Calculated properties

Crystal & Symmetry & System & Theory & Remark & E_vac − E_CBM [eV] \\
\hline
Cs2PtH4(100) & P42/mnm, no. 136 & 6.1 Å thick film & vdW-DF3-opt1 & - & 1.4 \\
Zr2N2Te(11-20) & P63/mmc, no. 194 & 7.3 Å thick film & LDA & - & 4.6 \\
KAgC2(110) & P4/mmm, no. 123 & 9.0 Å thick film & r2SCAN & - & 2.6 \\
β-AgGaO2(100) & - & 5.5 Å thick film & PBEsol & - & 5.0 \\
HgZn3SSe3(010) & Cm, no. 8 & 6.0 Å thick film & LDA & - & 4.4 \\
InSbSe3 & P3m1, no. 156 & two-dimensional structure, layer count 2 & r2SCAN+D3(BJ)-ATM & doubtful & 4.4 \\
Cs4RuO4(100) & I4/m, no. 87 & 17.0 Å thick film & HISS & not the ground state & 0.9 \\
MgAuBiTe3(110) & P21/m, no. 11 & 7.8 Å thick film & HSE12s & - & 3.9 \\
CaMgSbI & - & two-dimensional structure & HLE17 & - & 4.4 \\
FrCdP & P4/nmm & (101) surface, 8.0 Å film & PBEsol & - & 3.2 \\
CsRbAuCl(11-20) & R3m, no. 160 & 14.4 Å thick film & HSE06 & - & 1.6 \\
CoC4N2H4Cl2 & - & sheet & PBEsol & doubtful & 4.1 \\